Calculated properties

O(2×2)/Ru(0001) surface with hcp-site O at 1/4 ML coverage, surface Ru atom (bonded to O and 9 Ru, and to Si of the adsorbate; 1.2 Å below the adsorbate-free surface's top heavy atom) beside intact adsorbed Si2Cl6, adsorption density 0.99 nm⁻² by r²SCAN+rVV10 (remark: at best metastable, as a reacted form is lower) -> bond length Ru-O 2.11 Å, shortest bond length Ru-Ru 2.55 Å, longest bond length Ru-Ru 2.83 Å, bond length Ru-Si (to the adsorbate) 2.49 Å
cubic C in Fd-3m, interstitial H (H_{i}), q = 0, S = 1/2, approximately D3d symmetry by DD-PBE0 on HSE06 geometries -> net spin on all the C atoms 0.89 electrons, net spin on all the H atoms 0.11 electrons
Ru(tmm)(CO)3 adsorbed on Ru/Si-terminated CsCl-type RuSi(110), tmm: trimethylenemethane by optB88-vdW//rev-vdW-DF2 (remark: the same calculation in rev-vdW-DF2 missed its lab check on binding energies) -> harmonic free energy of adsorption at 10 Pa (200 °C) 0.70 eV, harmonic free energy of adsorption at 10 Pa (300 °C) 0.96 eV, harmonic free energy of adsorption at 10 Pa (400 °C) 1.20 eV
reaction HCl* → Cl* + H* on Ni/Si-terminated NiSi(010) (axes b < a < c) by optB88-vdW//rev-vdW-DF2 (remark: not checked against measurements) -> reaction energy (each species adsorbed separately) -1.58 eV